We ran DD-r2SCAN on an oxygen divacancy (V(O)–V(O)) in hafnon (HfSiO₄) (in its lowest form at each charge) (remark: not checked against measurements) and found that its relaxation volume at charge +4, Fermi level at the top of the valence band is 5.1 Å^3, its relaxation volume in charge state +4 with the Fermi level at the conduction band minimum is 20.6 Å^3, its linear strain dependence of the formation energy under in-plane biaxial tension on (001), defect charge +4, Fermi level pinned at the valence band edge is -120 meV/% and its slope of defect formation energy vs. tensile strain, uniaxial stress along [100], charge +4, Fermi level at the valence band edge is -57 meV/%.

When a substitutional copper atom in diamond cubic Si (in its lowest form at each charge) is calculated with r2SCAN (remark: the spin is unsure), the relaxation volume at charge -1, Fermi level at the top of the valence band is -4.5 Å^3, the relaxation volume in charge state -1 with the Fermi level at the conduction band minimum is -1.7 Å^3, the (dE_f/dε_∥)_min over orientations, (001) biaxial strain, tension positive, q = -1, EF = E_VBM is -110 meV/%, the maximum dE_f/dε over defect orientations for biaxial tensile strain in the (001) plane, q = -1, EF at the VBM is 107 meV/%, the strain sensitivity of the defect formation energy under [110] uniaxial tensile stress, signed minimum over orientations (q = -1, Fermi level at VBM) is -52 meV/% and the maximum strain derivative of the defect formation energy over orientations, uniaxial tension along [110], charge state -1, Fermi level at the VBM is 50 meV/%.